r2SCAN, for the best-conducting or the mean polarisation gives SnTi$_{3}$O [Cmcm, No. 63] (remark: above a zero of ε1 at 1.18 eV that is too damped to count) a ħω_p of the lowest plasmon (most conductive polarisation or polarisation average) of 16.14 eV.

r2SCAN+U predicts that the (112) surface of SrFe2(SeO3)4 [P2/m] has an IP of 7.26 eV.

r2SCAN meta-GGA gives ordered ZnTe$_{0.25}$Se$_{0.75}$ [Pmn2$_{1}$, No. 31] a r2SCAN electronic dielectric constant of 6.67.

Eliashberg theory (on r2SCAN's linear response, with PBEsol's spin-orbit correction) gives SrAu3Al4 [P4/mmm] an electron–phonon coupling constant times mean square phonon energy (r2SCAN, including any spin–orbit correction) of 169 meV² and an Allen-Dynes logarithmic average frequency ω$_{ln}$ (r2SCAN, any SOC correction included) of 14.0 meV.